Simulation summary

HSEsol gives rutile-type ZrO2 (space group P42/mnm) a theoretical E_gap of 5.10 eV. Measurements on ZrO2 (phase not stated) find a band gap of 5.8 eV (gate oxide).
GGA-PBE predicts that CrBC (space group R-3m) has a theoretical E_gap of 0.00 eV.